- SmV2O6(IO3) (space group No. 57): DFT-r2SCAN (remark: 4f moments left out) total magnetic moment per atom 0.0 Bohr magnetons per atom
- C40 CrSi2 (space group No. 180): DFT-PBEsol formation energy -0.5 eV/atom [measured: formation enthalpy -80 kJ/mol (298 K)]
- Ca3SnTe4 (space group No. 123): r2SCAN+rVV10 formation energy -1.5 eV/atom
- BaCoO2 (space group P3121): r2SCAN+U total magnetic moment per atom 0.0 Bohr magnetons per atom